3C-SiC, C monovacancy, 3C polytype, charge state +1, S = 1/2, approximately Cs symmetry; hybrid DFT (HSE06); total net spin on carbon atoms 0.29 electrons; total net spin on silicon atoms 0.71 electrons